Computed values

We ran GGA-PBEsol on trigonal InCu$_3$Ag$_2$ (P3m1) and found that its unit-cell edge length a is 2.856 Å and its c lattice constant is 25.81 Å.